{"compound": "gaseous SiH3", "system": "name: silyl radical", "method": "PBE0-D3(BJ)//ωB97X-D3(BJ)", "remark": "not checked against measurements", "vertical ionization energy [eV]": 8.96, "vertical electron affinity [eV]": 0.84, "anion vertical detachment energy [eV]": 1.76}
{"compound": "gaseous MoCl3(PMe3)2", "system": "name: trichlorobis(trimethylphosphine)molybdenum", "method": "r2SCAN-D4//ωB97X-D3(BJ)", "remark": "not checked against measurements", "vertical ionization energy [eV]": 6.54, "adiabatic ionization energy [eV]": 5.83, "vertical electron affinity [eV]": 1.16, "adiabatic electron affinity [eV]": 1.68, "anion vertical detachment energy [eV]": 1.98}
{"compound": "gaseous In(CF3)", "system": "name: (trifluoromethyl)indium", "method": "B2GP-PLYP-D3(BJ)//ωB97X-D3(BJ)", "remark": "not checked against measurements", "vertical ionization energy [eV]": 8.76, "adiabatic ionization energy [eV]": 8.02, "vertical electron affinity [eV]": 0.65, "adiabatic electron affinity [eV]": 0.73, "anion vertical detachment energy [eV]": 0.78}
{"compound": "gaseous Pt(PF3)4", "system": "name: tetrakis(trifluorophosphine)platinum", "method": "PBE0-D3(BJ)//ωB97X-D3(BJ)", "remark": "not checked against measurements", "vertical ionization energy [eV]": 9.64, "adiabatic ionization energy [eV]": 8.49, "adiabatic electron affinity [eV]": 0.75, "anion vertical detachment energy [eV]": 3.31}
{"compound": "gaseous GeF2(NH2)", "system": "name: amidodifluorogermanium", "method": "CCSD(T)//ωB97X-D3(BJ)", "remark": "not checked against measurements", "vertical ionization energy [eV]": 9.50, "adiabatic ionization energy [eV]": 8.41, "vertical electron affinity [eV]": 2.06, "adiabatic electron affinity [eV]": 2.83, "anion vertical detachment energy [eV]": 3.66}
{"compound": "gaseous MgCp", "system": "name: (cyclopentadienyl)magnesium", "method": "B2GP-PLYP-D3(BJ)//ωB97X-D3(BJ)", "remark": "not checked against measurements", "vertical ionization energy [eV]": 6.74, "adiabatic ionization energy [eV]": 6.58, "vertical electron affinity [eV]": 0.67, "adiabatic electron affinity [eV]": 0.93, "anion vertical detachment energy [eV]": 1.74}
{"compound": "gaseous Fe(CO)3(OH2)", "system": "name: aquatricarbonyliron", "method": "r2SCAN-D4//ωB97X-D3(BJ)", "remark": "not checked against measurements", "vertical ionization energy [eV]": 7.68, "vertical electron affinity [eV]": 0.60}
{"compound": "gaseous AlCl2(SH)", "system": "name: dichloro(sulfanyl)aluminium", "method": "PBE0-D3(BJ)//ωB97X-D3(BJ)", "remark": "not checked against measurements", "vertical ionization energy [eV]": 10.49, "adiabatic ionization energy [eV]": 9.99, "adiabatic electron affinity [eV]": 1.23, "anion vertical detachment energy [eV]": 2.38}
{"compound": "gaseous Fe(O2CH)2", "system": "name: bis(formato)iron", "method": "PBE0-D3(BJ)//ωB97X-D3(BJ)", "remark": "not checked against measurements", "vertical ionization energy [eV]": 9.16, "adiabatic ionization energy [eV]": 8.73, "adiabatic electron affinity (the anion is rearranged) [eV]": 1.14, "anion vertical detachment energy (the anion is rearranged) [eV]": 2.15}
{"compound": "gaseous Zr(OH)4", "system": "name: tetrahydroxozirconium", "method": "CCSD(T)//ωB97X-D3(BJ)", "remark": "not checked against measurements", "vertical ionization energy [eV]": 11.18, "adiabatic ionization energy [eV]": 10.51}
{"compound": "gaseous IrOCl", "system": "name: chlorooxoiridium", "method": "ωB97M-V//ωB97X-D3(BJ)", "remark": "not checked against measurements", "vertical ionization energy [eV]": 10.15, "adiabatic ionization energy [eV]": 10.07, "vertical electron affinity [eV]": 2.42}
{"compound": "gaseous MnO(OH)", "system": "name: hydroxooxomanganese", "method": "B2GP-PLYP-D3(BJ)//ωB97X-D3(BJ)", "remark": "not checked against measurements", "vertical ionization energy [eV]": 10.15, "adiabatic ionization energy [eV]": 9.67, "vertical electron affinity [eV]": 2.08, "adiabatic electron affinity [eV]": 2.22, "anion vertical detachment energy [eV]": 2.43}
{"compound": "gaseous NHBr2", "system": "name: dibromoamine", "method": "ωB97M-V//ωB97X-D3(BJ)", "vertical ionization energy [eV]": 9.85}
{"compound": "gaseous AlEt2", "system": "name: diethylaluminium", "method": "ωB97M-V//ωB97X-D3(BJ)", "remark": "not checked against measurements", "vertical ionization energy [eV]": 6.70, "vertical electron affinity [eV]": 0.73, "adiabatic electron affinity [eV]": 1.03, "anion vertical detachment energy [eV]": 1.23}
{"compound": "gaseous Si(vinyl)2", "system": "name: divinylsilicon", "method": "B2GP-PLYP-D3(BJ)//ωB97X-D3(BJ)", "remark": "not checked against measurements", "vertical ionization energy [eV]": 8.09, "adiabatic ionization energy [eV]": 7.57, "vertical electron affinity [eV]": 0.71, "adiabatic electron affinity [eV]": 0.90, "anion vertical detachment energy [eV]": 0.90}
{"compound": "gaseous Ir(CO)(CNMe)", "system": "name: carbonyl(methyl isocyanide)iridium", "method": "PBE0-D3(BJ)//ωB97X-D3(BJ)", "remark": "not checked against measurements", "vertical ionization energy [eV]": 7.38, "adiabatic electron affinity [eV]": 1.46, "anion vertical detachment energy [eV]": 2.37}